Computed values

compound	system	method	remark	Ga 2p3/2 binding energy (referenced to the vacuum level of the adsorbate-free surface, calibrated to one measured line) [eV]
amorphous InGaZnO4 with a surface OH density of 6.9 nm⁻²	surface Ga atom (bonded to 3 O, and to F of the adsorbate; 1.4 Å below the adsorbate-free surface's top heavy atom) beside intact adsorbed BF3, θ = 0.86 nm⁻²	HSE06 ΔSCF on r2SCAN+rVV10 geometries	its lab check passed, but had no case like this; one small patch, and a learned potential made the glass; the surface is metastable, as it has a lower form; partly dissociated, with a bond stretched by over 18%; its calibration, in a metal, may not carry over; a bond of the surface opens	1122.93